Calculated properties

Crystal  Space group  System  Method  Remark  Result
cubic AlNi  Pm-3m  freestanding nanowire (growth direction [110], diameter 0.47 nm), modeled as a periodic Al3Ni3 cell of 6 atoms  r²SCAN  magnetic here, unlike the bulk, perhaps spuriously; functionals differ widely on its moments; its moments gain little, and may vanish with more k-points  largest local magnetic moment on any atom 0.19 μ_B; lowest signed atom-resolved magnetic moment (positive along the largest moment) 0.00 μ_B; net magnetic moment per 6-atom cell (sum of atomic moments) 0.39 μ_B
Co  P63/mmc  free-standing 0.85 nm diameter [0001] nanowire, 22 atoms per repeat  r2SCAN on rescaled PBEsol geometries  -  largest local magnetic moment on any atom 2.03 μ_B; lowest signed atom-resolved magnetic moment (positive along the largest moment) 1.82 μ_B; net magnetic moment per 22-atom cell (sum of atomic moments) 42.56 μ_B
WC  P-6m2  free-standing 0.85 nm diameter [2-1-10] nanowire, 16 atoms per repeat, as W8C8  RPBE on rescaled r2SCAN geometries  functionals differ widely on its moments; its moments gain little, and may vanish with more k-points  largest local magnetic moment on any atom 0.15 μ_B; lowest signed atom-resolved magnetic moment (positive along the largest moment) -0.02 μ_B; net magnetic moment per 16-atom cell (sum of atomic moments) 0.24 μ_B
hexagonal Ru  P6_3/mmc  freestanding (10-10) thin film (t = 0.94 nm), atomic layers: 8, termination: Ru (both surfaces), as-cut outer layer spacing: 0.78 Å  r²SCAN  magnetic here, unlike the bulk, perhaps spuriously; functionals differ widely on its moments  largest local magnetic moment on any atom 0.37 μ_B; lowest signed atom-resolved magnetic moment (positive along the largest moment) -0.04 μ_B; net magnetic moment per 8-atom cell (sum of atomic moments) 0.88 μ_B
cubic Rh  Fm-3m  freestanding (100) thin film (t = 0.76 nm), 4 atomic layers thick, top surface covered by an ordered fluorine overlayer at 6.9 atoms nm⁻²  PBEsol on rescaled r2SCAN geometries  functionals differ widely on its moments  largest local magnetic moment on any atom 0.00 μ_B
hexagonal Os  P6_3/mmc  freestanding nanowire (growth direction [2-1-10], diameter 0.81 nm), 10-atom repeat unit  PBEsol on rescaled r2SCAN geometries  functionals differ widely on its moments; its moments gain little, and may vanish with more k-points  largest local magnetic moment on any atom 0.00 μ_B
cubic CoSi  P2_13  freestanding (110) thin film (t = 1.24 nm), 24 atomic planes, top and bottom surfaces Si-terminated, each truncated 0.58 Å outside the adjacent Co/Si plane  r²SCAN  magnetic here, unlike the bulk, perhaps spuriously; functionals differ widely on its moments  largest local magnetic moment on any atom 1.03 μ_B; lowest signed atom-resolved magnetic moment (positive along the largest moment) -0.06 μ_B; net magnetic moment per 32-atom cell (sum of atomic moments) 5.06 μ_B
cubic AlRu  Pm-3m  freestanding (110) thin film (t = 0.84 nm), 4 monolayers  PBEsol on rescaled r2SCAN geometries  functionals differ widely on its moments  largest local magnetic moment on any atom 0.00 μ_B
hexagonal MoP  P-6m2  freestanding (0001) thin film (t = 1.11 nm), 7 atomic layers, Mo-terminated on both sides, ordered F adlayer of 5.5 atoms/nm² on the top surface  PBEsol on rescaled r2SCAN geometries  functionals differ widely on its moments  largest local magnetic moment on any atom 0.00 μ_B
tetragonal WSi2  I4/mmm  freestanding nanowire (growth direction [100], diameter 1.65 nm), modeled as a periodic W17Si34 cell of 51 atoms  RPBE on rescaled r2SCAN geometries  functionals differ widely on its moments  largest local magnetic moment on any atom 0.09 μ_B; lowest signed atom-resolved magnetic moment (positive along the largest moment) 0.00 μ_B; net magnetic moment per 51-atom cell (sum of atomic moments) 0.20 μ_B
hexagonal VSi2  P6_222  freestanding nanowire (growth direction [2-1-10], diameter 0.46 nm), modeled as a periodic V2Si4 cell of 6 atoms  PBEsol on rescaled r2SCAN geometries  its moments gain little, and may vanish with more k-points  largest local magnetic moment on any atom 1.16 μ_B; lowest signed atom-resolved magnetic moment (positive along the largest moment) -1.15 μ_B; net magnetic moment per 6-atom cell (sum of atomic moments) 0.01 μ_B
orthorhombic TiSi2  Fddd  freestanding nanowire (growth direction [010], diameter 0.81 nm), a shortest and c longest, Ti10Si20 per period, 30 atoms in total  RPBE on rescaled r2SCAN geometries  partly reconstructed from the ideal cut; functionals differ widely on its moments  largest local magnetic moment on any atom 0.39 μ_B; lowest signed atom-resolved magnetic moment (positive along the largest moment) 0.00 μ_B; net magnetic moment per 30-atom cell (sum of atomic moments) 1.12 μ_B